DFT results

We ran HSE06 on oxygen-vacancy–hydrogen complex near the interface of an amorphous ZrO2 film on amorphous Al2O3 (0.1 Å into the amorphous Al2O3 from interface 1) (remark: one site in one model; the passivant doesn't stay bonded at the defect) and found that its total spin magnetic moment (q = +2) is 1 μB, its shortest interatomic distance from the H atom to a bonded neighbour, O, charge state +2 is 0.972 Å, its q_IAO(H), charge state +2 is 0.40 e and its Hirshfeld spin moment of the Zr atom carrying the most spin, charge state +2 is 0.35 μB.